Computed values

Q: What does r2SCAN+rVV10 give for initially bare β-Si3N4(10-10), after adsorbing 13.6 Cl per nm² (1.32 nm² cell) (remark: a rebuilt layer, which a real surface needn't reach; from a provisional projection)?
A: The Cl-Si ICOHP (avg.), added Cl attached to 1 Si is -7.85 eV and the mean ICOBI per Cl–Si bond, added Cl with 1 Si neighbours is 0.90.

Q: What does r2SCAN+rVV10 give for chlorine-modified α-quartz SiO2(0001), obtained from the bare siloxane-terminated surface by replacing 7.0 O/nm² with 2 Cl apiece (A = 1.44 nm² per surface cell) (remark: a rebuilt layer, which a real surface needn't reach; from a provisional projection)?
A: The Cl-Si ICOHP (avg.), added Cl attached to 1 Si is -8.10 eV and the mean ICOBI per Cl–Si bond, added Cl with 1 Si neighbours is 0.91.